Calculated properties

the O-bridged dimer NC-Si-O-Si-F (ε = +1.5%) was studied in r2SCAN ΔSCF with a full core hole, where its N 1s shift equals -1.08 eV and its Si 2p shift of the right atom equals 1.64 eV.
Within VASP (PBE, initial state), the −1%-strained HO–Si(O)–S–Si–NH2 dimer surface is found to have a N 1s shift of -0.65 eV and a Si 2p shift of the left atom of 0.89 eV.